Computed values

DFT-PBEsol run on cubic aluminum antimonide, Sb_Al⁰, 32-atom cell finished: computed widest gap near the Fermi level = 0.292 eV, computed gap between filled and empty levels = 0.292 eV [measured: undoped AlSb (sphalerite, F-43m): band gap 1.6 eV (298 K)]
DFT-r2SCAN run on HfSi2N4 (I-42d) (remark: doubtful: it includes the strain energy of another functional's geometry) finished: formation energy = -1.40 eV/atom